* wurtzite silicon carbide(11-20), H-terminated 7.7 Å slab: PBE+D3 (remark: doubtful: it includes the strain energy of another functional's geometry) surface formation energy with respect to the bulk and H2 molecules 0.123 J/m^2
* NbS2, sheet: DFT-PBEsol E_vac − EF 6.09 eV
* GaVTe4 (space group P2/m), neutral point defect Ga_Te (next to 1 Ga and 2 V), pure-element reservoirs, 24-atom supercell: SevenNet-l3i5 (machine-learned potential) (remark: doubtful: it includes the strain energy of another functional's geometry) formation energy 0.49 eV
* GaB5As6 (space group Cm): DFT-r2SCAN enthalpy of formation -0.04 eV atom⁻¹
* NaScPd2 (space group P4/mmm): DFT-PBE frequency of the lowest Γ-point optical mode (negative values denote imaginary frequencies) 84.33 cm^-1
* Ca3BN3(110) (space group P4/mmm), 5.1 Å slab: DFT-PBE specific surface energy 0.58 J/m^2
* Sr2TiSnO6 (space group I4/m): DFT-PBE low-frequency dielectric constant 35.5
* CrPAs(100) (space group C2/m), 7.3 Å slab: DFT-r2SCAN (remark: doubtful) E_vac − EF 4.70 eV